We ran HSEsol on TiBr2 (titanium bromide) (P-3m1, no. 164) (remark: in its own antiferromagnetic order) and found that its net magnetic moment μ is 0.0 Bohr magnetons per atom.

When EuBiW2O9 (Pnma) is calculated with optB88-vdW, the net magnetic moment μ is 0.5 Bohr magnetons per atom.

When CeRu4P12 (cerium ruthenium phosphide) (Im-3, no. 204) is calculated with rev-vdW-DF2, the net magnetic moment μ is 0.0 Bohr magnetons per atom.

We ran revPBE+D3 on Ca2Fe2O5 (calcium iron oxide) (Pnma, no. 62) (remark: in its own antiferromagnetic order) and found that its net magnetic moment μ is 0.0 Bohr magnetons per atom.

We ran HSE06 hybrid DFT on fluorite TbO2 (Fm-3m) (4f electrons in the valence) (remark: in its own antiferromagnetic order) and found that its net magnetic moment μ is 0.0 Bohr magnetons per atom.

We ran DFT (PBEsol) on C16 Zr2Ni (I4/mcm) and found that its net magnetic moment μ is 0.0 Bohr magnetons per atom.

When Fe2GeO4 (Fd-3m) is calculated with r2SCAN+rVV10, the net magnetic moment μ is 1.1 Bohr magnetons per atom.

When h-YMnO3 (P6_3cm, no. 185) is calculated with BEEF-vdW, the net magnetic moment μ is 0.3 Bohr magnetons per atom. Experimentally, YMnO3 (hexagonal, P63cm) has a saturation moment per atom of 0.04 μB (in a saturating field, average per Mn over oxygen-deficient strained film on Al2O3 with coexisting ferromagnetic and antiferromagnetic regions, SQUID magnetometry).